DFT results

HSE06 hybrid DFT predicts that monoclinic TiNa2O3 [#15] has a computed lowest direct band-gap energy E_dir of 5.558 eV.

DFT (PBEsol) gives the (110) surface plane of orthorhombic GaCuZrSe3 [#63] (d_slab = 10.8 Å) a computed energy gap of 0.59 eV.

HSE06 hybrid DFT predicts that a Li(i)[0] center in orthorhombic AuScO3 [#65] (supercell size: 30 atoms) has a computed largest spacing between adjacent energy levels near the Fermi level of 1.970 eV, a computed occupied-unoccupied gap of 1.970 eV, a cell spin magnetic moment of 1 Bohr magnetons and a maximum atom-resolved spin moment of 0.537 Bohr magnetons.

r2SCAN meta-GGA gives Ru2InPb3 [Fmmm] a volume per atom of 23.3 Å3/atom.

rVV10 gives a Zn(Ta) center in rhombohedral TaS2 (tantalum(IV) sulfide) [#166] (1/8 substitution) a density of electronic states g(E) within roughly 0.4 eV on either side of the Fermi level of 0.388 states/eV per atom.

r²SCAN+SOC predicts that the (100) surface plane of monoclinic In2SrI4 [#12] (d_slab = 18.2 Å) has a surface energy of 0.05 J m-2.

DFT (PBEsol) gives the (100) surface plane of tetragonal NiPtFe2 [#139] (d_slab = 5.5 Å) a surface energy of 2.63 J m-2.

HSE06 hybrid DFT gives a Ca(Mg) center in triclinic Mo3MgS4 [#2] (1/4 substitution) (remark: doubtful: it includes the strain energy of another functional's geometry) a substitutional energy of -1.20 eV.

HSE06 hybrid DFT gives rhombohedral Sb2Se2Te [#166] a computed largest spacing between adjacent energy levels near the Fermi level of 0.826 eV and a computed occupied-unoccupied gap of 0.826 eV.

DFT (PBEsol) predicts that the (100) surface of ScPtPdZn [I-4m2] (4.1 Å film) has a surface energy of 1.59 J m-2.

MS-B86bl gives monoclinic Pt3IrSi4 [#6] (remark: doubtful: it includes the strain energy of another functional's geometry) a formation enthalpy of -0.71 eV per atom.

DFT (PBEsol) gives cubic FeRuZrSc [#216] a density of electronic states g(E) within roughly 0.2 eV on either side of the Fermi level of 0.780 states/eV per atom, an average Fermi velocity of 3.906 10⁵ m/s, a modulus of rigidity (Hill average) of 73.86 GPa, a Young's modulus (Voigt–Reuss–Hill average) of 193.0 GPa, a c11 of 304.3 GPa and a c12 of 97.79 GPa.